[revM11] ordered Mg0.5Zn0.5Se (space group Cm, no. 8), neutral v_Se (site 5 of 8), supercell size: 32 atoms: theoretical max. energy gap near E_F = 6.913 eV, theoretical highest occupied to lowest unoccupied eigenvalue gap = 6.913 eV
[r2SCAN+rVV10] ordered K2CuAs0.5Sb0.5 (space group Amm2, no. 38), Te_As, site fraction 1/4: theoretical max. energy gap near E_F = 1.005 eV, theoretical highest occupied to lowest unoccupied eigenvalue gap = 0.000 eV
[TM] Pt4Cu3 (space group I4/mmm), (100) surface, 6.8 Å film: density of electronic states g(E) within roughly 0.2 eV on either side of the Fermi level = 0.826 states/eV per atom
[hybrid DFT (HSE06)] KNaCdSnS4 (space group I-4, no. 82), (100) facet, 10.5-Å-thick slab: EA = 3.73 eV
[DFT-LDA] In2GeSTe2 (space group I4mm), (110) surface, 5.9 Å film: workfunction = 4.33 eV
[BEEF-vdW] Nb3V8Al intermetallic (space group P3m1, no. 156): density of electronic states g(E) within roughly 0.4 eV on either side of the Fermi level = 1.166 states/eV per atom
[DFT-LDA] MgZnC2N4 (space group P2/m): mixing enthalpy with respect to R-3m MgCN2 and R-3m ZnCN2 = 1.440 meV atom⁻¹
[hybrid DFT (HSE06)] K2MnCl6 (space group Fm-3m): maximum site-projected spin moment = 3.231 μ_B
[DFT (r2SCAN)] strontium silver rhodium fluoride SrAg2RhF8 (space group P2/m, no. 10), neutral v_Ag, supercell size: 36 atoms: avg. 1NN radial relaxation around the defect (+ outward, − inward) = 0.165 Å, maximum host-atom displacement = 0.473 Å
[MS-PBEl] W3Mo2 (space group R-3m), (0001) surface, 9.1 Å film: density of electronic states g(E) within roughly 0.2 eV on either side of the Fermi level = 0.662 states/eV per atom
[WC] titanium vanadium oxide TiVO4 (space group C222_1, no. 20), (110) facet, 4.6-Å-thick slab (remark: doubtful: it includes the strain energy of another functional's geometry): surface energy γ = 0.60 J/m2
[DFT (PBEsol)] BaSbAs (space group P3m1), (11-20) surface, 7.2 Å film: theoretical bandgap energy = 0.00 eV
[DFT (r2SCAN)] ordered Cs1.5KLi0.5Bi (space group R-3m, no. 166): electron effective mass = 0.16 m₀
[optB88-vdW] Sc3Rh2PdGa3 intermetallic (space group P-62m, no. 189) (remark: doubtful: it includes the strain energy of another functional's geometry): formation energy = -0.89 eV/atom
[vdW-DF-cx] L10 VIr, Ag_Ir, site fraction 1/16: density of electronic states g(E) within roughly 0.4 eV on either side of the Fermi level = 0.994 states/eV per atom
[HSEsol] Zr3Fe intermetallic (space group Cmcm, no. 63): density of electronic states g(E) within roughly 0.2 eV on either side of the Fermi level = 0.907 states/eV per atom
[HISS] W2RuCuAl4 (space group Pmm2), Si substituting for Al (next to 6 Al, 2 Cu and 4 W), 1 in 16 (remark: doubtful: the cells may differ in a second way, such as a distortion that only some of them made, so their differences needn't come from the stated change): density of electronic states g(E) within roughly 0.4 eV on either side of the Fermi level = 0.269 states/eV per atom
[WC] Y2Te3 (space group Fddd), (001) surface, 19.3 Å film (remark: doubtful: it includes the strain energy of another functional's geometry): surface energy γ = 0.40 J/m2
[BLYP] wurtzite-stannite Cu2ZnGeS4 (space group Pmn21), Ir substituting for Ge, 1 in 4 (remark: doubtful: the moment doesn't fit the electron count, so bands are partly filled on this k-mesh): net magnetic moment of the simulation cell (spin only) = 0.631 μ_B, maximum site-projected spin moment = 0.259 μ_B
[MACE-MPA-0 (machine-learned potential)] tantalum tin oxide Ta2SnO6 (space group C2/m, no. 12): minimum optical phonon frequency ω_min at the Γ point (imaginary modes negative) = -75.47 1/cm
[hybrid DFT (HSE06)] Sc4AsS3 (space group I4/mmm), (100) surface, 10.4 Å film: workfunction = 2.81 eV
[DFT (r2SCAN)] Cu2CoCrO4 (space group C2/m): theoretical max. energy gap near E_F = 1.275 eV, theoretical highest occupied to lowest unoccupied eigenvalue gap = 1.275 eV
[HISS] ZrTa2NbN4 (space group P-6m2), (11-20) surface, 7.5 Å film: theoretical bandgap energy = 0.00 eV
[rVV10] ordered GaTe0.5Se0.5 (space group C2/m, no. 12), two-dimensional crystal, 1-layer: hole effective mass (harmonic mean over directions) = 2.109 m₀